1. Al4PAs2Sb in Pmm2: GGA-PBE calculated width of the largest electronic gap close to E_F 0.780 eV, calculated energy separation between the highest filled and lowest empty states 0.780 eV
2. SnSi2Ge3 in P3m1, neutral Sn interstitial, 24-atom cell, from the pure elements: GGA-PBEsol formation enthalpy 2.63 eV
3. 1T-tin diselenide, sheet, 1 layer: LDA ionization potential 6.10 eV
4. AlGa5P2As4 in P1: GGA-PBEsol volume 21.8 A^3/atom
5. orthorhombic ordered NiGe0.5Si0.5 in #25, (110) slab, 6.8 Å film: GGA-PBEsol mean nearest-neighbour (NN) spacing 2.331 Å, slab thickness d between the centres of the outermost atoms 4.748 Å, closest atom–atom distance 2.279 Å
6. monoclinic Al6 As1 P5 in #6, neutral P-site vacancy (site 3 of 5), 24-atom cell, from the pure elements: r²SCAN (remark: doubtful: it includes the strain energy of another functional's geometry) formation enthalpy 4.54 eV
7. rock-salt AgCl in Fm-3m, (001) surface, 10.9 Å film: r²SCAN calculated energy gap 1.61 eV [experimental value: bulk AgCl (Fm-3m): band gap 3.2 eV (indirect)]
8. alpha-quartz SiO2 in P3121, (0001) surface, 9.2 Å film: PBEsol+D3(BJ) ionization potential 8.41 eV [experimental value: SiO2 (amorphous): ionisation energy 9.4 eV]